a-Ga-Zn-O (cation ratio Ga:Zn = 1:5) (defect-free) was studied in HSE06 ΔSCF on r2SCAN geometries (remark: such values missed their lab check; a learned potential made the glass), where its Δ⟨BE(O 1s) − BE(Zn 2p)⟩ vs crystalline ZnO, max over 7 quenched samples equals -0.12 eV and its 1σ spread of the change in the mean binding energy difference (O 1s − Zn 2p) across 7 quenched samples equals 0.1 eV.